Within DFT-r2SCAN, a random alloy of Nb0.75V2.25B4 (space group Immm) is found to have a mean nearest neighbour distances (Nb–B) of 2.35 Å and a mean nearest neighbour distances (V–B) of 2.31 Å.
Within DFT-HSE06, Fe on Al's site in Sr3AlP3 (space group Cmce) is found to have a transition level above valence band (+1/0) of 0.12 eV, a transition level below conduction band (+1/0) of 1.67 eV, a transition level above valence band (0/-1) of 1.12 eV and a transition level below conduction band (0/-1) of 0.68 eV.
Within DFT-r2SCAN, a (100)-oriented surface of InNi2La (space group No. 51) (terminated by half a layer of Ni, with LaNiIn beneath) is found to have an outer atoms move out from slab middle (Ni) of -0.52 Å.
Within DFT-HSE06, a (001)-oriented surface of Y2CuS2O14Te2 (space group No. 2) (Y-terminated, with O beneath, from the bulk band edges) is found to have an electron affinity of 3.8 eV.
Within DFT-r2SCAN, the (0001) surface of MoIr3 (space group P63/mmc) (ending in MoIr3 over MoIr3) is found to have an outer atoms move out from slab middle (Mo) of -0.08 Å and an outer atoms move out from slab middle (Ir) of -0.05 Å.
Within r2SCAN+rVV10, WSe2 (space group No. 187) is found to have a layer electron affinity of 3.64 eV, a layer thickness between outermost nuclei of 3.33 Å, a layer strain when freed of 0.0 %, a layer spacing in the crystal of 7.19 Å and a shortest contact between layers of 3.85 Å.
Within DFT-HSE06, a zirconium substitutional on yttrium in Sc5YN6 (space group No. 12) (remark: further charges may be stable) is found to have a transition level above valence band (+1/0) of 0.95 eV and a transition level below conduction band (+1/0) of 0.00 eV.
A (111)-oriented surface of Ga2BaB2O7 (space group No. 63) (terminated by half a layer of O, with GaB, O, O, half a layer of O and BO beneath) was studied in DFT-r2SCAN, where its outer atoms move out from slab middle (O) equals 0.22 Å.